When the (100) surface of Cu4Al (space group I4/m, no. 87) (8.6 Å film) is calculated with HSE06 hybrid DFT, the theoretical band gap is 0.00 eV.
When Ta2W2MoRu5 (space group P2/m) is calculated with HISS, the density of states within about 0.4 eV of the Fermi level is 0.262 states/eV per atom.
We ran DFT-LDA on the (11-20) surface of MgSc2Se (space group R-3m, no. 166) (7.2 Å film) (remark: doubtful: it includes the strain energy of another functional's geometry) and found that its surface energy is 1.06 J/m².
We ran PBEsol+DMFT on Mn3FeIr12 (space group Im-3m, no. 229) and found that its largest lasting moment of a d shell in the paramagnet is 1.491 μB, its largest instantaneous moment of a d shell is 2.510 μB and its mass enhancement of the quasiparticles is 1.953.
When a sheet of ordered SnS1.5Te0.5 (space group Pmc2_1, no. 26) (1 layer) is calculated with HSE06+D3(BJ) (remark: doubtful: it includes the strain energy of another functional's geometry), the energy of formation is -0.33 eV per atom.
We ran r²SCAN+D3(BJ) on a neutral Nb vacancy in NbTi3Si3Ge (space group Pm) (32-atom cell, from the pure elements) (remark: doubtful: the cell, or its vacuum, may be too small for this result) and found that its defect formation energy is 1.18 eV.
We ran r²SCAN+SOC on Pd8AuIn2 (space group C2/m) (remark: doubtful: it includes the strain energy of another functional's geometry) and found that its energy of formation is -0.36 eV per atom.
When a vanadium atom occupying a tantalum lattice site (site 2 of 2) in Ta4TiC5 (space group R-3m, no. 166) (1 in 16) is calculated with DFT (PBEsol), the substitution energy is 0.49 eV.
We ran r2SCAN meta-GGA on the (010) surface of Ni2AlP (space group P21/c) (10.9 Å film) and found that its density of states within about 0.2 eV of the Fermi level is 0.404 states/eV per atom.
When the (11-20) surface of Sr2NiCuP2 (space group P-6m2, no. 187) (4.0 Å film) is calculated with PBEsol+DMFT, the largest lasting moment of a d shell in the paramagnet is 0.339 μB, the largest instantaneous moment of a d shell is 0.957 μB and the mass enhancement of the quasiparticles is 1.771.
When the (0001) surface of Bi3Se3O (space group P63/m) (15.1 Å film) is calculated with GAM, the work function is 3.36 eV.
When the (010) surface of Rb2HOCl (space group P2_1/m, no. 11) (8.8 Å film) is calculated with sX-LDA (remark: doubtful: it includes the strain energy of another functional's geometry), the surface energy is 0.31 J/m².
When a neutral native platinum interstitial in Sr3NiPtO6 (space group R-3c, no. 167) (44-atom cell) is calculated with DFT (PBEsol), the net spin moment of the cell is 8 μB and the largest spin moment on one atom is 1.493 μB.
When a chlorine atom occupying a selenium lattice site (site 2 of 4) in Ta2WMoSe8 (space group P-6m2, no. 187) (1 in 32) is calculated with rVV10, the density of states within about 0.4 eV of the Fermi level is 0.425 states/eV per atom.
When Li3PrSb2 (space group P-3m1, no. 164) is calculated with WC, the net moment is 0.33 μB per atom.
We ran DFT (PBEsol) on the (11-20) surface of Mn2Fe4Ni (space group R-3m, no. 166) (4.8 Å film) (remark: doubtful) and found that its net moment is 0.48 μB per atom.
We ran SOGGA on a gallium atom occupying a silicon lattice site in La3CuAl3Si2 (space group P31m, no. 157) (1 in 6) and found that its density of states within about 0.4 eV of the Fermi level is 0.501 states/eV per atom.
When neutral sulfur on the selenium site in Y8NSe3S3 (space group R-3m, no. 166) (30-atom cell) is calculated with HISS, the density of states within about 0.4 eV of the Fermi level is 0.283 states/eV per atom.
When a neutral native gallium interstitial in ordered In0.375Ga0.625P (space group Cm, no. 8) (48-atom cell, from the pure elements) is calculated with optB88-vdW (remark: doubtful: it includes the strain energy of another functional's geometry), the defect formation energy is 3.44 eV.
We ran DFT (PBEsol) on Sc2MnMoO6 (space group R3, no. 146) (remark: doubtful: two programs disagree under PBEsol) and found that its reflectance at 589 nm is 12.78 %, its extinction coefficient at 589 nm is 0.818 and its extinction coefficient at 193 nm is 1.231.
When Ag8Ga (space group I4/mmm) is calculated with DFT (PBEsol), the density of states within about 0.2 eV of the Fermi level is 0.275 states/eV per atom.
When the neutral iron vacancy in V2WFe (space group Fm-3m, no. 225) (32-atom cell) is calculated with HSE06 hybrid DFT, the density of states within about 0.4 eV of the Fermi level is 0.314 states/eV per atom.
When the (11-20) surface of BaSr2Cu (space group R-3m) (8.7 Å film) is calculated with MS1, the work function is 2.41 eV.
We ran DFT (PBEsol) on a (11-20) film of Ga4N3P (about 8 Å thick (on the ordered crystal's own axes), with As for the outermost P) and found that its ionization potential is 4.83 eV.
We ran DFT (PBEsol) on a nitrogen atom occupying a nickel lattice site (site 1 of 2) in SrNi4O8 (space group R-3m, no. 166) (6.25% N) (remark: doubtful: the cells may differ in a second way, such as a distortion that only some of them made, so their differences needn't come from the stated change) and found that its density of states within about 0.4 eV of the Fermi level is 0.501 states/eV per atom and its largest spin moment on one atom is 0.761 μB.
We ran PET-OMat-S (machine-learned potential) on Zr substituting for Ti in HfTiMn4 (space group F-43m) (1 in 4) and found that its substitution energy is 0.22 eV.
When Co2PdNi2 (space group I4/mmm) is calculated with DFT (PBEsol), the energy of formation is 0.05 eV per atom.
We ran r²SCAN+D3(BJ) on InAl4GaSe5S (space group Cm) (remark: doubtful) and found that its mean electron mass is 0.43 electron masses.
When the (100) surface of Ba2Y2Bi2S (space group I4/mmm, no. 139) (7.7 Å film) is calculated with r2SCAN meta-GGA, the surface energy is 0.59 J/m².
When neutral sulfur on the selenium site (site 1 of 6) in In3Ga5Se6S2 (space group P3m1, no. 156) (48-atom cell) is calculated with r²SCAN+D3(BJ), the mean outward shift of the defect site's first shell of neighbours is -0.031 Å and the largest shift of a host atom is 0.033 Å.
We ran DFT-LDA on the (101) surface of RuCuAl4 (space group P4/mmm, no. 123) (6.7 Å film) (remark: doubtful: the k-mesh, or the interpolation on it, may be too coarse) and found that its density of states within about 0.2 eV of the Fermi level is 0.505 states/eV per atom.
When a neutral O interstitial in Ba2ScHfO6 (space group Fm-3m) (30-atom cell, from the pure elements) is calculated with r2SCAN meta-GGA, the defect formation energy is 0.89 eV.